According to r2SCAN, Ir5Ti4Y (P4/mmm) has a plasma frequency of 3.67 eV, a rms Fermi velocity of 3.21 ×10⁵ m/s, a resistivity times mean free path of 12.6 ×10⁻¹⁶ Ω m², a lowest plasma frequency of 1.56 eV, a highest plasma frequency of 4.36 eV and a resistivity times mean free path along best axis of 8.97 ×10⁻¹⁶ Ω m².

At the r2SCAN+rVV10 level, La2AsTe (R-3m) shows a plasma frequency of 3.58 eV, a rms Fermi velocity of 5.86 ×10⁵ m/s, a resistivity times mean free path of 23.4 ×10⁻¹⁶ Ω m², a lowest plasma frequency of 3.23 eV, a highest plasma frequency of 3.74 eV and a resistivity times mean free path along best axis of 21.7 ×10⁻¹⁶ Ω m².

According to r2SCAN, Ir3Ti2Y (P4/mmm) has a plasma frequency of 2.42 eV, a rms Fermi velocity of 4.04 ×10⁵ m/s, a resistivity times mean free path of 38.2 ×10⁻¹⁶ Ω m², a lowest plasma frequency of 1.89 eV, a highest plasma frequency of 2.64 eV and a resistivity times mean free path along best axis of 34.1 ×10⁻¹⁶ Ω m².

According to r2SCAN, Ir5Hf3B2 (P4/mbm) has a plasma frequency of 4.92 eV, a rms Fermi velocity of 7.61 ×10⁵ m/s, a resistivity times mean free path of 16.1 ×10⁻¹⁶ Ω m², a lowest plasma frequency of 0.88 eV, a highest plasma frequency of 8.42 eV and a resistivity times mean free path along best axis of 5.56 ×10⁻¹⁶ Ω m².

According to r2SCAN, Ta3CS3 (P21/m) has a plasma frequency of 2.98 eV, a rms Fermi velocity of 4.60 ×10⁵ m/s, a resistivity times mean free path of 28.8 ×10⁻¹⁶ Ω m², a lowest plasma frequency of 1.16 eV, a highest plasma frequency of 4.86 eV and a resistivity times mean free path along best axis of 11.8 ×10⁻¹⁶ Ω m².

According to r2SCAN, Zr2ScYP4 (P2/m) has a plasma frequency of 4.98 eV, a rms Fermi velocity of 6.87 ×10⁵ m/s, a resistivity times mean free path of 14.4 ×10⁻¹⁶ Ω m², a lowest plasma frequency of 4.73 eV, a highest plasma frequency of 5.15 eV and a resistivity times mean free path along best axis of 13.6 ×10⁻¹⁶ Ω m².

At the r2SCAN level, In2Ir2Co2MnTi (P-4m2) shows a plasma frequency of 2.82 eV, a rms Fermi velocity of 3.70 ×10⁵ m/s, a resistivity times mean free path of 25.0 ×10⁻¹⁶ Ω m², a lowest plasma frequency of 2.07 eV, a highest plasma frequency of 3.12 eV and a resistivity times mean free path along best axis of 21.1 ×10⁻¹⁶ Ω m².

At the r2SCAN level, InIrZr6 (R-3) shows a plasma frequency of 3.06 eV, a rms Fermi velocity of 2.74 ×10⁵ m/s, a resistivity times mean free path of 15.8 ×10⁻¹⁶ Ω m², a lowest plasma frequency of 2.73 eV, a highest plasma frequency of 3.21 eV and a resistivity times mean free path along best axis of 14.6 ×10⁻¹⁶ Ω m².

According to r2SCAN, Al3CuPd2Hf3 (P-62m) has a plasma frequency of 2.93 eV, a rms Fermi velocity of 3.73 ×10⁵ m/s, a resistivity times mean free path of 22.5 ×10⁻¹⁶ Ω m², a lowest plasma frequency of 1.99 eV, a highest plasma frequency of 4.21 eV and a resistivity times mean free path along best axis of 11.8 ×10⁻¹⁶ Ω m².

According to r2SCAN, GaRh2YCa (Imm2) has a plasma frequency of 4.11 eV, a rms Fermi velocity of 5.24 ×10⁵ m/s, a resistivity times mean free path of 16.2 ×10⁻¹⁶ Ω m², a lowest plasma frequency of 3.46 eV, a highest plasma frequency of 5.17 eV and a resistivity times mean free path along best axis of 11.1 ×10⁻¹⁶ Ω m².

According to r2SCAN, Ni2CuAl (I4/mmm) has a plasma frequency of 6.17 eV, a rms Fermi velocity of 7.47 ×10⁵ m/s, a resistivity times mean free path of 9.75 ×10⁻¹⁶ Ω m², a lowest plasma frequency of 5.12 eV, a highest plasma frequency of 7.87 eV and a resistivity times mean free path along best axis of 6.00 ×10⁻¹⁶ Ω m².

According to r2SCAN, Cu6Ca2P5 (I4/mmm) has a plasma frequency of 3.04 eV, a rms Fermi velocity of 5.53 ×10⁵ m/s, a resistivity times mean free path of 31.9 ×10⁻¹⁶ Ω m², a lowest plasma frequency of 2.17 eV, a highest plasma frequency of 3.39 eV and a resistivity times mean free path along best axis of 26.4 ×10⁻¹⁶ Ω m².

At the r2SCAN level, Al2Pt3Nb (P4/mmm) shows a plasma frequency of 5.45 eV, a rms Fermi velocity of 6.15 ×10⁵ m/s, a resistivity times mean free path of 11.8 ×10⁻¹⁶ Ω m², a lowest plasma frequency of 5.35 eV, a highest plasma frequency of 5.50 eV and a resistivity times mean free path along best axis of 11.2 ×10⁻¹⁶ Ω m².

At the r2SCAN level, Pd6LaTe2 (I4mm) shows a plasma frequency of 3.03 eV, a rms Fermi velocity of 4.28 ×10⁵ m/s, a resistivity times mean free path of 24.4 ×10⁻¹⁶ Ω m², a lowest plasma frequency of 2.55 eV, a highest plasma frequency of 3.24 eV and a resistivity times mean free path along best axis of 21.0 ×10⁻¹⁶ Ω m².

At the r2SCAN level, RhTiSi (P21/m) shows a plasma frequency of 2.68 eV, a rms Fermi velocity of 2.60 ×10⁵ m/s, a resistivity times mean free path of 19.4 ×10⁻¹⁶ Ω m², a lowest plasma frequency of 1.37 eV, a highest plasma frequency of 4.09 eV and a resistivity times mean free path along best axis of 9.23 ×10⁻¹⁶ Ω m².

At the r2SCAN level, Ba2RhPt3As4 (P-4m2) shows a plasma frequency of 4.11 eV, a rms Fermi velocity of 4.99 ×10⁵ m/s, a resistivity times mean free path of 15.7 ×10⁻¹⁶ Ω m², a lowest plasma frequency of 1.76 eV, a highest plasma frequency of 4.88 eV and a resistivity times mean free path along best axis of 11.1 ×10⁻¹⁶ Ω m².